{"formula": "FeTl2GeTe4(100) slab", "sg": "I-42m", "case": "8.2 Å thick", "xc": "PBEsol", "highest spin moment of any atom [μ_B]": 3.128}
{"formula": "InGaSeTe", "case": "Pb substituting for Ga in a sheet, 1 in 9", "xc": "HSE06", "highest spin moment of any atom [μ_B]": 0.155}
{"formula": "NiFe3(010) slab", "sg": "Cmmm", "case": "7.8 Å thick", "xc": "PBEsol", "highest spin moment of any atom [μ_B]": 2.792}
{"formula": "Ta3NbO10", "sg": "Amm2", "case": "neutral Ta vacancy (site 3 of 3), 28-atom cell", "xc": "PBEsol", "remark": "doubtful", "highest spin moment of any atom [μ_B]": 1.059}
{"formula": "CoCrS2Br2", "case": "isolated sheet", "xc": "HSE03", "highest spin moment of any atom [μ_B]": 3.059}
{"formula": "Fe4AlGeO8", "sg": "F-43m", "xc": "PBEsol", "highest spin moment of any atom [μ_B]": 3.693, "Fe2AlO4–Fe2GeO4 mixing energy (Fd-3m endmembers as reference) [meV per atom]": -9.492}
{"formula": "Mo2FeRbO8(10-10) slab", "sg": "P-3m1", "case": "14.6 Å thick", "xc": "LDA", "highest spin moment of any atom [μ_B]": 1.214}
{"formula": "FeLaBi2O6", "sg": "R3", "xc": "PBE", "highest spin moment of any atom [μ_B]": 3.937, "BiFeO3–BiLaO3 mixing energy (R3c endmembers as reference) [meV per atom]": 50.33}
{"formula": "ZrTi3VN5", "sg": "I4mm", "xc": "HSE03", "highest spin moment of any atom [μ_B]": 1.409}
{"formula": "L12 Ni3Cu(111) slab", "case": "10.1 Å thick", "xc": "WC", "highest spin moment of any atom [μ_B]": 0.604}
{"formula": "α-Si3N4", "sg": "P31c", "case": "substitutional vanadium impurity at the Si site (site 1 of 2), 1-in-12 replacement", "xc": "PBE", "remark": "doubtful", "highest spin moment of any atom [μ_B]": 0.921}
{"formula": "InVB2O6", "sg": "R-3", "case": "substitutional Ti impurity at the vanadium site, 1-in-4 replacement", "xc": "PBE", "highest spin moment of any atom [μ_B]": 1.994}
{"formula": "ZnMg3CoO5", "sg": "Imm2", "xc": "PBE", "highest spin moment of any atom [μ_B]": 2.554, "CoZn4O5–CoMg4O5 mixing energy (Immm endmembers as reference) [meV per atom]": -5.277}
{"formula": "GeCrTe3", "sg": "R-3", "case": "isolated sheet, 1-layer-thick film", "xc": "LDA", "highest spin moment of any atom [μ_B]": 3.423}
{"formula": "GaS", "case": "substitutional As impurity at the S site in a sheet, 1-in-18 replacement", "xc": "PBE", "highest spin moment of any atom [μ_B]": 0.421}
{"formula": "CrPSe4", "sg": "C2/m", "xc": "rev-vdW-DF2", "highest spin moment of any atom [μ_B]": 2.807}